First-principles data

ZrTiV3Pt (space group R3m)
functional: rMS-RPBEl
remark: doubtful: it includes the strain energy of another functional's geometry
formation energy: -0.44 eV per atom

C4SiTi2V (space group P3m1, #156)
functional: MS1
remark: doubtful: it includes the strain energy of another functional's geometry
formation energy: -0.05 eV per atom

Cl6MgNaSb (space group P312, #149)
functional: BLYP
formation energy: -1.70 eV per atom

Ca3Cu2Mg2P4 (space group P-3m1, #164)
functional: DFT (PBEsol)
formation energy: -0.92 eV per atom

CoKO2 (space group R-3m, #166)
functional: DFT (LDA)
remark: doubtful: it includes the strain energy of another functional's geometry
formation energy: -1.49 eV per atom

Au2Cu7 (space group P-31m, #162)
functional: hybrid DFT (HSE06)
remark: doubtful: it includes the strain energy of another functional's geometry
formation energy: 0.00 eV per atom

Co3Fe3Ni4 (space group P3m1, #156)
functional: hybrid DFT (HSE06)
remark: doubtful: it includes the strain energy of another functional's geometry
formation energy: 0.03 eV per atom

Co4NiPt3 (space group Pm, #6)
functional: SOGGA
remark: doubtful: it includes the strain energy of another functional's geometry
formation energy: -0.03 eV per atom

As4B5P (space group R3m, #160)
functional: DFT (r2SCAN)
formation energy: -0.17 eV per atom

HfNiRuSi2 (space group Cccm, #66)
functional: SCAN
remark: doubtful: it includes the strain energy of another functional's geometry
formation energy: -0.78 eV per atom

Hf5Ru (space group P4/mmm, #123)
functional: DFT (PBEsol)
formation energy: -0.20 eV per atom

AsF6Ir (space group R-3, #148)
functional: DFT (PBEsol)
formation energy: -1.58 eV per atom

Be2Cd3Se3Te2 (space group R3m, #160)
functional: PET-OMat-S (machine-learned potential)
formation energy: -0.48 eV per atom

BaHgSb2 (space group P4/nmm, #129)
functional: optB88-vdW
formation energy: -0.53 eV per atom

NiIr2Cu5 (space group Pmmm)
functional: PET-OMat-S (machine-learned potential)
formation energy: 0.10 eV per atom

AsHgSn (space group C2, #5)
functional: SCAN
remark: doubtful: it includes the strain energy of another functional's geometry
formation energy: 0.09 eV per atom

In2Ti2O7 (space group C2/m)
functional: DFT (PBEsol)
formation energy: -2.45 eV per atom

As2Cu2Sn (space group I-42d, #122)
functional: hybrid DFT (HSE06)
remark: doubtful: it includes the strain energy of another functional's geometry
formation energy: 0.02 eV per atom

Rh4Y3Zr (space group P4/mmm, #123)
functional: MS-B86bl
remark: doubtful: it includes the strain energy of another functional's geometry
formation energy: -0.82 eV per atom

AsCuZr3 (space group Cmcm, #63)
functional: DFT (PBEsol)
formation energy: -0.45 eV per atom

BaClLuTe2 (space group P4/mmm, #123)
functional: DFT (r2SCAN)
formation energy: -1.97 eV per atom

CrCuNi2 (space group F222, #22)
functional: DFT (PBEsol)
formation energy: 0.10 eV per atom

SrCaPb2S4 (space group Imma)
functional: DFT (r2SCAN)
formation energy: -1.55 eV per atom

CaGeIn2O6 (space group R-3, #148)
functional: DFT (LDA)
remark: doubtful: it includes the strain energy of another functional's geometry
formation energy: -2.19 eV per atom

Nb2PbTi (space group P42/mmc, #131)
functional: PET-OMat-S (machine-learned potential)
formation energy: 0.04 eV per atom

AlIrMnNi (space group Pmmm, #47)
functional: PET-OMat-S (machine-learned potential)
remark: doubtful: it relaxed to a cell whose proportions differ from the given one's by over 8%
formation energy: -0.49 eV per atom

TaSnSSe3 (space group P3m1)
functional: DFT (LDA)
remark: doubtful: it includes the strain energy of another functional's geometry
formation energy: -0.58 eV per atom

Ir5Al6 (space group Immm)
functional: DFT (LDA)
remark: doubtful: it includes the strain energy of another functional's geometry
formation energy: -0.91 eV per atom

NdOS2Sc (space group P4/nmm, #129)
functional: DFT (PBEsol)
formation energy: -2.48 eV per atom

BiHf4Ni4Sb3 (space group Fmm2, #42)
functional: rVV10
formation energy: -0.38 eV per atom

Si9C7 (space group P3m1)
functional: TM
remark: doubtful: it includes the strain energy of another functional's geometry
formation energy: 0.39 eV per atom

AlCdNi2 (space group P4/mmm, #123)
functional: DFT (LDA)
formation energy: -0.38 eV per atom